DFT results

crystal; symmetry; system; theory; E_strain [meV atom⁻¹]; average in-plane stress (σxx + σyy)/2 (tensile > 0) [GPa]
O12Sc5WY; P1; +1% biaxial strain in the (001) plane; DFT (r2SCAN); 2.134; 2.871
m-HfO2; -; -1% biaxial strain in the (010) plane; DFT (r2SCAN); 2.152; -2.724